DFT results

Calculations on the point defect Zn_C in β-silicon carbide (q = +4, Zn relaxed into a vacancy–Zn_i-like complex, phonon–electron scattering omitted, n_def = 1 × 10^20 cm^-3) with PBEsol (partly with r2SCAN force constants) + T-matrix and Boltzmann transport (remark: the same calculation in r2SCAN missed its lab check on dopants that give free carriers; the defect's scattering is probably a little low; from a small supercell, whose images affect the defect strongly) yield an average phonon-defect scattering rate at 2 THz due to force-constant changes only of 0.63 ns⁻¹, an average phonon-defect scattering rate at 3 THz due to force-constant changes only of 4.6 ns⁻¹, an average phonon-defect scattering rate at 4 THz due to force-constant changes only of 32 ns⁻¹, an average phonon-defect scattering rate at 6 THz due to force-constant changes only of 240 ns⁻¹, an average phonon-defect scattering rate at 8 THz due to force-constant changes only of 150 ns⁻¹ and an average phonon-defect scattering rate at 12 THz due to force-constant changes only of 140 ns⁻¹.